DFT results

Ag3PSe4 (P-43n), Mo substituting for P, 1 in 4 by optB88-vdW (remark: doubtful) => M_tot per cell 0.406 μB, maximum local spin moment 0.283 μB
ordered W₀.₆Mo₀.₄S₂ (Cm), 2D slab, 2 layers by HSE06+D3(BJ) (remark: doubtful) => ionization energy 5.75 eV
Sc₂Fe₃Al (P6₃/mmc) by r2SCAN meta-GGA (remark: doubtful) => frequency of the lowest Γ-point optical mode (negative values denote imaginary frequencies) 115.5 cm-1
IrRhZnSn (F-43m), (110) surface, 8.8 Å film by r2SCAN+SOC => average DOS within approximately ±0.2 eV of the Fermi level 0.545 states/eV per atom
YNiIn (P31m), Y-site Hf (Hf_Y), 1 in 9 by r2SCAN+SOC => average DOS within approximately ±0.4 eV of the Fermi level 0.658 states/eV per atom
iron digermanide (I4/mcm), Fe-site Ru (Ru_Fe), 1 in 8 by HSE06 hybrid DFT => average DOS within approximately ±0.4 eV of the Fermi level 0.219 states/eV per atom, spin polarization near the Fermi level 37.71 %, M_tot per cell 16.32 μB, maximum local spin moment 2.942 μB
half-Heusler TiPtGe (F-43m), Rh substituting for Ti, 1 in 8 by GGA-PBEsol (remark: doubtful: the moment doesn't fit the electron count, so bands are partly filled on this k-mesh) => M_tot per cell 0.558 μB, maximum local spin moment 0.215 μB
Hf₂TiGe₂ (P4/mbm) by HSE06 hybrid DFT => heat of formation -0.76 eV/atom
InPb2I5 (Fmmm), Zn substituting for In, 1 in 4 by HSE06 hybrid DFT => unit-cell parameter a 12.64 Å, unit-cell parameter b 12.60 Å, lattice parameter c 15.59 Å, doped-site bond distance d_avg, averaged over the 10 nearest neighbours 3.727 Å, change in average atomic volume -0.586 %
La2AuZnSi2 (P-6m2), (11-20) surface, 6.4 Å film by r2SCAN meta-GGA => average nearest-neighbor distance 2.672 Å, film thickness t from the outermost nuclear positions 4.598 Å, minimum interatomic distance 2.387 Å
YNiGa (Pnma), (010) surface, 4.2 Å film by GGA-PBEsol => calculated electronic band gap 0.00 eV
ZrCoNiSn (F-43m), (110) surface, 4.4 Å film by HSE06 hybrid DFT => average DOS within approximately ±0.2 eV of the Fermi level 0.856 states/eV per atom
ordered InSe₀.₅S₀.₅ (Pmn2₁), 2D slab, 1 layer by r2SCAN+D3(BJ)-ATM+SOC => heat of formation -0.66 eV/atom
LaAu₄(001) (I4/mmm), 9.7 Å film by r2SCAN+SOC => specific surface energy 0.86 J/m2
YSi3 (I4/mmm), Hf substituting for Y (site 1 of 2), 12.5% Hf by r2SCAN meta-GGA => unit-cell parameter a 7.217 Å, lattice parameter c 10.66 Å, doped-site bond distance d_avg, averaged over the 12 nearest neighbours 2.901 Å, change in average atomic volume -1.711 %
Cu₂Ge₃O₈ (C2/m) by r2SCAN+D3(BJ)-ATM (remark: not the ground state) => maximum local spin moment 0.707 μB